When Pb4SrTe5 in R-3m is calculated with SCAN, the calculated Eg (direct) is 1.195 eV.